Compound  Symmetry  Case  Method  Remark  Result
SrZrSe3  Pnma  -  HSEsol  -  cell volume per atom 25.1 Å³/atom
Sr2Ge  Pnma  (001) surface  r2SCAN+rVV10  about 0.5 eV less on a face of like energy  electron affinity χ from a semilocal functional 1.89 eV; semilocal ionization energy 2.49 eV
Zn<sub>3</sub>BeSe<sub>4</sub>  I-42m, #121  -  r2SCAN, without spin-orbit coupling, over all directions  -  electron band mass 0.17 mₑ
Y<sub>3</sub>Rh<sub>2</sub>In<sub>3</sub>(0001)  P-62m, #189  -  DFT (r2SCAN)  -  E<sub>surf</sub> 1.28 J/m²
TiSi<sub>26</sub>C<sub>27</sub>  F-43m, #216  -  r2SCANh  -  cell volume per atom 10.4 Å³/atom
Gd3GaO6  Cmc21  -  r2SCAN, with HSE06's ε∞  -  top of the phonon spectrum at Γ with the LO–TO correction applied 679 cm-1
UNi4Pt  F-43m  (110) surface  DFT (r2SCAN)  -  work function φ 3.82 eV
Ta<sub>2</sub>OsAl<sub>3</sub>  P6<sub>3</sub>/mmc, #194  -  DFT (r2SCAN)  -  shear modulus of elasticity 116 GPa; Young's modulus E 292 GPa